Ca₄MgAl₂Si₃O₁₄ (P1, No. 1), (100) slab by DFT-r2SCAN -> surface energy 1.1 J/m^2
Mg5Ga6 (Cmmm), (151) surface by DFT-r2SCAN -> surface energy 0.8 J/m^2
La₂In (P6₃/mmc, No. 194), (11-20) slab by DFT-PBEsol -> surface energy 0.8 J/m^2
Ta₃Zn₃N (Fd-3m, No. 227), (111) slab by DFT-r2SCAN -> surface energy 2.2 J/m^2
BaSiTeO6 (P312), (2-1-12) surface by DFT-r2SCAN -> surface energy 0.8 J/m^2
ScNi4In (F-43m), (331) surface, no spin by DFT-r2SCAN -> surface energy 2.0 J/m^2
Sc₅GeTe₄ (I4/m, No. 87), (310) slab by DFT-r2SCAN -> surface energy 0.5 J/m^2
defect chalcopyrite CdAl₂Se₄, (121) slab by r2SCAN+rVV10 -> surface energy 0.7 J/m^2
Y₁₁Ge₁₀ (I4/mmm, No. 139), (103) slab by DFT-r2SCAN -> surface energy 1.2 J/m^2
BaCaF₄ (Cmc2₁, No. 36), (061) slab by r2SCAN+rVV10 -> surface energy 0.6 J/m^2
PdTe₅ (P2/m, No. 10), (011) slab by r2SCAN+rVV10 -> surface energy 0.4 J/m^2
DyRh₂Si₂ (P4/nmm, No. 129), (104) slab by DFT-r2SCAN -> surface energy 1.8 J/m^2
Fe₁₃Rh₃ (P4/mmm, No. 123), (211) slab by DFT-r2SCAN -> surface energy 2.6 J/m^2
CaPtCd (Pnma, No. 62), (112) slab by DFT-r2SCAN -> surface energy 0.9 J/m^2
In₇GaP₈ (F-43m, No. 216), (331) slab by r2SCAN+rVV10 (remark: may be polar) -> surface energy 1.0 J/m^2
ZnBe3Te4 (P-43m), (331) surface by r2SCAN+rVV10 -> surface energy 0.7 J/m^2